Calculated properties

Compound, Symmetry, Case, Method, Remark, Result
MgCd3STe3, "Amm2, no. 38", in the unit cell of MgZn3STe3, r²SCAN, without LO-TO splitting, maximum zone-center phonon frequency (no LO-TO splitting) 342 cm-1
KAgZnSeS, "P-1, no. 2", -, GGA-PBEsol, doubtful: it relaxed to a cell whose proportions differ from the given one's by over 8%, B0 24 GPa
K2ThSnS4, P2/m, on the lattice of Tl2ThSnS4, HSE, -, calculated smallest direct gap 2.183 eV
TiTa2Mo, "P4/mmm, no. 123", -, r²SCAN, -, "density of states within about 0.2 eV of the Fermi energy 1.277 states/eV per atom; Fermi velocity averaged over the Fermi surface 3.995 10⁵ m/s; ħω_p (directional average) 6.254 eV; intraband plasma energy for polarisation parallel to the basal plane 6.782 eV; bare c-axis plasma frequency ωp,c 5.035 eV; ρ × λ (directional average) 6.163 10⁻¹⁶ Ω m²"
In6S2Se2Te5, "C2/m, no. 12", -, r2SCAN+D3(BJ), -, volume 28.6 Å³/atom
Ta2W5, "R-3m, no. 166", -, EAM (force field), -, elastic constant C44 120.7 GPa; isotropic Poisson ratio (VRH) 0.299; longitudinal wave velocity of the polycrystalline aggregate 4.882 km/s; transverse sound velocity vt of the polycrystalline aggregate 2.615 km/s; elastic Debye temperature θD 342.5 K
Na2SnGeCl6, "R3, no. 146", uniaxial strain ∥ [1-100]: -0.5%, r²SCAN, -, lowest zone-center optical phonon frequency (negative if imaginary) 41.72 cm-1; mean electronic dielectric constant ε∞ 2.825; direction-averaged n(0) 1.681
MnGaO3, "P6_3/mmc, no. 194", -, LDA, -, density of states within about 0.2 eV of the Fermi energy 0.255 states/eV per atom; near-EF spin polarization 99.98 %; max. atomic spin moment ms 3.722 μB